Computed values

4H-SiC (P63mc), C on Si's site next to vanadium (V, which isn't a vacancy) on Si's site, 4H polytype, charge 0, spin 1/2, on the quasi-cubic site of Si and the quasi-cubic site of Si, about C1 symmetry, nucleus: V with 4 C at 1.96 to 1.99 Å, part of the defect and with the most spin
functional: HSE06
remark: transition-metal guests' couplings missed their lab check; the orbital term is left out, and may be large
Fermi contact contribution to the ⁵¹V hyperfine coupling: -53.5 MHz
dipolar ⁵¹V hyperfine coupling T (A∥ = a_iso + 2T): 87.4 MHz